* Zr2GeTe (space group R3m), (01-15) surface: RPBE H adsorption energy (RPBE) -0.64 eV, S adsorption energy (RPBE) -2.04 eV, hydrogen adsorption energy minus sulfur adsorption energy calculated with the RPBE functional 1.40 eV
* Ti3O4F (space group C2/m, #12), (001) face, slab: large: RPBE H adsorption energy (RPBE) -0.376 eV
* calcium palladium phosphide (Ca3Pd4P4) (space group Pmmm, #47), (112) face: RPBE H adsorption energy (RPBE) -0.14 eV
* titanium tin selenide (Ti4SnSe8) (space group R-3m, #166), (0001) face: RPBE (remark: relaxed again to a c axis 6% longer than its try's) H adsorption energy (RPBE) 0.68 eV
* umangite (Cu3Se2), (001) face: RPBE H adsorption energy (RPBE) 0.44 eV, RPBE adsorption energy of OH 1.08 eV, ΔE_H* − ΔE_OH* from RPBE -0.65 eV
* LaYMg4 (space group F-43m), (111) surface: RPBE H adsorption energy (RPBE) -0.51 eV
* hafnium zirconium nitride (Hf5ZrN3) (space group C2/m, #12), (001) face: RPBE H adsorption energy (RPBE) -1.14 eV
* scandium rhodium silicide (Sc3RhSi3) (space group Pnma, #62), (001) face: RPBE H adsorption energy (RPBE) -0.50 eV, RPBE adsorption energy of CO -1.937 eV, ΔE_H* − ΔE_CO* from RPBE 1.43 eV